## tetragonal PbTiO3(001) film (space group P4mm) between two short-circuited SrO-terminated SrRuO3(001) electrodes, 17 cation planes thick, ending in TiO2, cubic perovskite SrRuO3 strained to fit the film, abrupt single-domain model, with Hf in place of all the outermost cations at its top interface, polarized toward the top interface, at the interface that the polarization points away from
r²SCAN+rVV10 results
remark: not checked against measurements
number of contacts per unit area between film Ti and electrode Sr atoms: 26.6 per nm²
shortest Ti(film)–Sr(electrode) distance: 3.36 Å
average Ti(film)–Sr(electrode) contact distance: 3.36 Å
number of contacts per unit area between film Pb and electrode Sr atoms: 6.6 per nm²
shortest Pb(film)–Sr(electrode) distance: 4.03 Å
average Pb(film)–Sr(electrode) contact distance: 4.03 Å